Calculated properties

[DFT (LDA)] Ca6AgAuIn4 (I4/mmm) (remark: doubtful: it includes the strain energy of another functional's geometry): formation energy = -0.57 eV/atom
[WC] cubic Li3SeO4F (P-43m, cubic): formation energy = -1.67 eV/atom
[vdW-DF3-opt2] Sc6InBi2S3 (C2/m): formation energy = -1.32 eV/atom
[GAM] tetragonal MgHfAu4Zn2 (P4/mmm, tetragonal): formation energy = -0.23 eV/atom
[WC] orthorhombic Sc2Se2Te (Immm, orthorhombic): formation energy = -1.54 eV/atom
[DFT-PBEsol] hexagonal ScPdGa (P-6m2, hexagonal): formation energy = -0.84 eV/atom
[PET-MAD-S 1.6 (machine-learned potential)] cubic TiIrZnAl (F-43m, cubic): formation energy = -0.65 eV/atom
[optB88-vdW] rhombohedral NbCo3Si4 (R3, rhombohedral) (remark: doubtful: it includes the strain energy of another functional's geometry): formation energy = -0.26 eV/atom
[r2SCAN+SOC] monoclinic ZnCdSe2 (Cm, monoclinic): formation energy = -0.78 eV/atom
[DFT-r2SCAN] trigonal NaKZnS2 (P3m1, trigonal): formation energy = -0.81 eV/atom
[DFT-r2SCAN] tetragonal Nb3Ru4Cu (I4/mmm, tetragonal): formation energy = -0.28 eV/atom
[rSCAN] NbCu (Pmmn) (remark: doubtful: it includes the strain energy of another functional's geometry): formation energy = 0.11 eV/atom